First-principles data

CaSn(PO₄)₂ (C2/c) was studied in DFT (r2SCAN) (remark: without LO-TO splitting), where its ω_max(Γ) equals 1214 cm^-1. Within DFT (r2SCAN), SrAl₂SiO₆ (C2/c) (remark: without LO-TO splitting) is found to have an ω_max(Γ) of 1077 cm^-1. Within DFT (r2SCAN), B6As (R-3m) (remark: without LO-TO splitting) is found to have an ω_max(Γ) of 1022 cm^-1. Within DFT (r2SCAN), Ti₆O₁₁(OH)₂ (C2/m) (remark: without LO-TO splitting) is found to have an ω_max(Γ) of 3569 cm^-1.